DFT results

| formula | case | functional | remark | result |
|---|---|---|---|---|
| Ge-doped polar orthorhombic (Pca2_1) Hf₀.₅Zr₀.₅O₂ with Ge on 3.12% of the cation sites and uncompensated vacancies on 1.56% of the O sites | zero stress, one Zr₁₆Hf₁₅GeO₆₃ special quasirandom structure (SQS) | r2SCAN | not checked against measurements | mean static dielectric constant at fixed strain 24.2; mean high-frequency relative permittivity 4.91; static dielectric constant along the long a axis at fixed strain 22.0; εb at fixed strain (static) 25.3; clamped static relative permittivity along the polar axis c 25.3 |
| ZrO₂ in the tetragonal P42/nmc structure with Ga replacing 6.25% of the cations, charge-balanced by vacancies on 1.56% of the O sites | epitaxial constraint: polar phase (111), biaxial strain +2%, orientation of lowest energy for this phase, 1 SQS, Zr₃₀Ga₂O₆₃ | r²SCAN+rVV10 | this method missed its lab check; the tetragonal cell is distorted, and is tetragonal only on average; linear only in small fields | mean static dielectric constant at fixed strain 66.5; out-of-plane static dielectric constant (constant strain, fourfold axis ~55° from the surface normal) 35.8; lowest principal clamped static permittivity ε^S 19.5; intermediate principal low-frequency dielectric constant at constant strain, ionic plus electronic 47.5; maximum principal static dielectric constant, strain-clamped 132.6 |